A neutral interstitial hydrogen atom in triclinic Ba$_2$Ru$_3$O$_{10}$ (P$\bar{1}$, triclinic) (30-atom supercell, elemental reference states) was studied in SevenNet-l3i5 (machine-learned potential), where its defect formation energy equals -1.8 eV.